Simulation summary

crystal, space group, system, functional, remark, result
Ca₂F₂O₂, C2/m, -, DFT-r2SCAN, -, Ca a-axis RMS displacement at 298 K 0.078 Å; rms displacement of Ca along the b axis at 298 K 0.080 Å; rms vibrational amplitude of calcium in the c direction at 298 K 0.079 Å; O a-axis RMS displacement at 298 K 0.087 Å; rms displacement of O along the b axis at 298 K 0.095 Å; rms vibrational amplitude of oxygen in the c direction at 298 K 0.089 Å
O₇Pr₃Ta, Cmcm, -, DFT-r2SCAN, has imaginary modes; without LO-TO splitting, highest optical phonon frequency at Γ 857 cm-1
BaF₈Sn₂Zn, P-1, holes, r²SCAN + spin-orbit coupling, -, Seebeck coefficient α for a doping density of 1e+18/cm³ at 900 K 756 uV/K; Seebeck coefficient α for a doping density of 1e+19/cm³ at 900 K 558 uV/K; Seebeck coefficient α for a doping density of 1e+20/cm³ at 900 K 360 uV/K; Seebeck coefficient α for a doping density of 1e+21/cm³ at 900 K 162 uV/K
AsSr, P-62m, holes, r²SCAN + spin-orbit coupling, "The undoped crystal's own electrons and holes change the coefficient by 10 μV/K or more up to 10¹⁸ per cm³ at 300 K, up to 10¹⁹ at 600 K and up to 10²⁰ at 900 K, and the second set's often at heavier doping and lower temperature too. Those values, of which some even have their sign reversed, hang on the gap, and on giving electrons and holes the same relaxation time. r2SCAN usually makes a gap too narrow. HSE06 gives these bands a gap of 0.55 eV", highest power factor normalised by the relaxation time at 300 K with a Seebeck coefficient of magnitude no less than 100 microvolts per K 3.3 ×10¹⁰ W/(m K² s); highest power factor normalised by the relaxation time at 600 K with a Seebeck coefficient of magnitude no less than 100 microvolts per K 13 ×10¹⁰ W/(m K² s)
ordered Ga₀.₇₅Al₀.₂₅Sb, P-43m, -, r²SCAN+rVV10 and r²SCAN, -, maximum longitudinal piezoelectric stress coefficient 0.21 C/m2; maximum longitudinal piezoelectric strain coefficient 2.4 pC/N; highest piezoelectric d constant for shear deformation 4.2 pC/N; magnitude of the hydrostatic piezoelectric coefficient dh 0.0 pC/N; highest longitudinal piezoelectric coefficient g 18.4 mV m/N; max. coupling kt² 0.3 %
Ca2ZnBiAs, P21/m, -, r²SCAN+rVV10, without LO-TO splitting, highest optical phonon frequency at Γ 278 cm-1
Ge₂HoPd₂, I4/mmm, -, DFT-r2SCAN, -, median phonon energy weighted by contribution to the resistivity at 77 K 8.8 meV
Mn2SiSe4, Pnma, at 600 K, DFT-r2SCAN, -, phonon frequency at 50% of cumulative κ_lat (grain size 100 nm) 43 cm-1; phonon frequency at 90% of cumulative κ_lat (grain size 100 nm) 116 cm-1
BPS₄, I222, -, r²SCAN+rVV10, -, dω/dP of the highest-frequency phonon 4.1 cm-1/GPa; mode Grüneisen parameter of the highest-frequency phonon 0.07; minimum Grüneisen coefficient of vibrational modes with wavenumbers of at least 50 cm-1 -0.06; bulk modulus B 13 GPa
C15 Co₂Ta, Fd-3m, at a temperature of 300 K, DFT-r2SCAN, -, frequency at 50% cumulative lattice thermal conductivity 150 cm-1; frequency at 90% cumulative lattice thermal conductivity 227 cm-1
ordered CuAlSe₀.₅S₁.₅, C2, at a temperature of 600 K, DFT-r2SCAN, -, phonon frequency at 50% of cumulative κ_lat (grain size 100 nm) 46 cm-1; phonon frequency at 90% of cumulative κ_lat (grain size 100 nm) 110 cm-1
GeTe₂, I-42d, holes, r²SCAN + spin-orbit coupling, "The undoped crystal's own electrons and holes change the coefficient by 10 μV/K or more up to 10¹⁹ per cm³ at 600 K and up to 10²⁰ at 900 K, and the second set's often at heavier doping and lower temperature too. Those values, of which some even have their sign reversed, hang on the gap, and on giving electrons and holes the same relaxation time. r2SCAN usually makes a gap too narrow. HSE06 gives these bands a gap of 0.61 eV", highest power factor normalised by the relaxation time at 300 K with a Seebeck coefficient of magnitude no less than 100 microvolts per K 3.4 ×10¹⁰ W/(m K² s); highest power factor normalised by the relaxation time at 600 K with a Seebeck coefficient of magnitude no less than 100 microvolts per K 24 ×10¹⁰ W/(m K² s)
CuAu-type In₀.₅Ga₀.₅P, -, -, DFT-r2SCAN, -, thermal pressure coefficient along the a axis at 300 K 1.2 MPa/K; temperature derivative of thermal pressure in the b direction at 300 K 1.2 MPa/K; thermal pressure coefficient along the c axis at 300 K 1.2 MPa/K
BaBiLi, P6₃/mmc, -, r²SCAN+rVV10, -, Li phonon band center 281 cm-1; Ba phonon band center 74 cm-1; Bi phonon band center 64 cm-1
Cu₄Ge₄Y₃, Immm, -, DFT-r2SCAN, -, high-energy cut-off of the phonon spectrum 31 meV
ThAgPO, P4/nmm, electrons, HSE06 + spin-orbit coupling, -, Seebeck coefficient α for a doping density of 1e+18/cm³ at 300 K -297 uV/K; Seebeck coefficient α for a doping density of 1e+19/cm³ at 300 K -125 uV/K; Seebeck coefficient α for a doping density of 1e+20/cm³ at 300 K -36 uV/K